ordered GaTe0.5Se0.5 (P-6m2, hexagonal) | r2SCAN+D3(BJ) | me*: 0.14 m₀
Zn2CdTe3 (C2221, orthorhombic), +0.75% equibiaxial strain in (100) | GLLB-SC | me*: 0.09 m₀
LaSi2TaO8 (I-4, tetragonal) | DFT (PBE) (remark: doubtful) | me*: 3.30 m₀
NbLi2SbO6 (R3, rhombohedral) | DFT (PBE) (remark: doubtful) | me*: 0.78 m₀
Ti2Si3C5 (P3m1, trigonal), at p = 4 GPa | DFT (PBE) | me*: 0.69 m₀
AlLaO3 (Imma, orthorhombic), +2.4% equibiaxial strain in (001) | DFT (PBEsol) | me*: 0.65 m₀
Zr3GeO8 (Pmm2, orthorhombic) | DFT (PBEsol) | me*: 0.49 m₀
SnCS4 (C2/m) | DFT (PBEsol) (remark: doubtful) | me*: 0.69 m₀
SnHf3O8 (Pmm2, orthorhombic), uniaxially strained by +2% along [100] | DFT (PBE) | me*: 0.44 m₀
GeSi11 (Cm, monoclinic) | DFT (PBEsol) (remark: doubtful: the gap is so narrow that the bands may be inverted) | me*: 0.27 m₀
ordered Ba0.5Sr0.5ZrO3 (Fm-3m, cubic), at the lattice parameters of BaSrTi2O6 | rSCAN | me*: 0.45 m₀
TaYBa2O6 (P4/mmm, tetragonal) | DFT (PBE) | me*: 0.61 m₀
ordered In0.625Ga0.375N (P-4, tetragonal) | DFT (PBE) (remark: doubtful: the gap is so narrow that the bands may be inverted) | me*: 0.03 m₀
Li8HfO6 (R-3) | DFT (PBEsol) (remark: doubtful) | me*: 1.49 m₀
NbTiNO3 (P21, monoclinic), at the lattice parameters of ZrNbNO3 | DFT (PBEsol) (remark: doubtful) | me*: 1.85 m₀
In2GaAlP4 (P-4m2) | r2SCAN meta-GGA | me*: 0.15 m₀
Zr2HfO6 (C2, monoclinic) | PW91 | me*: 0.64 m₀
Al3PAs2 (I-4m2, tetragonal) | SCAN (remark: doubtful) | me*: 0.32 m₀
ordered In0.5Al0.5P (R3m, rhombohedral), +1% equibiaxial strain in (0001) | vdW-DF-cx (remark: doubtful) | me*: 0.38 m₀
NbBiBa2O6 (Pmm2, orthorhombic) | r2SCAN+rVV10 (remark: doubtful) | me*: 3.32 m₀
BN (Fmm2, orthorhombic), uniaxially strained by -1.2% along [100] | LDA (VWN) | me*: 0.46 m₀
RbYHf2O6 (P4/mmm) | DFT (PBE) | me*: 0.53 m₀
ZrS2 (P-3m1, trigonal), -1% equibiaxial strain in (0001) | TASK | me*: 0.59 m₀
V3MnLi2O8 (R3m, rhombohedral) | DFT (PBE) (remark: doubtful: the gap is so narrow that the bands may be inverted) | me*: 1.74 m₀
SnGe2O6 (C2, monoclinic) | TPSS | me*: 0.42 m₀
CaCdS2O8 (Amm2), +2.4% uniaxial strain along [100], other dimensions held | DFT-LDA | me*: 0.53 m₀
ordered Mg0.75Zn0.25Te0.875Se0.125 (Imm2, orthorhombic), (001) biaxial strain, ε∥ = -2.25%, ε⊥ = 0 | DFT-LDA | me*: 0.29 m₀
InScLa2O6 (P21/c, monoclinic), +1.2% equibiaxial strain in (001) | DFT (PBEsol) | me*: 0.61 m₀
Na2TaNbO6 (Fm-3m), +1% uniaxial strain along [110] | r2SCAN meta-GGA | me*: 0.43 m₀
Ag2TaNbO6 (R3), +4.5% biaxial strain in the (0001) plane, other dimensions held | DFT (PBE) | me*: 0.54 m₀
Pb2HfZrO6 (P4mm) | DFT (PBEsol) | me*: 0.32 m₀
TiO2 (C2221, orthorhombic) | DFT (PBE) | me*: 1.03 m₀ [measured: TiO2 (anatase, I41/amd): electron mass 1 m_e (smallest effective mass, slightly oxygen-deficient)]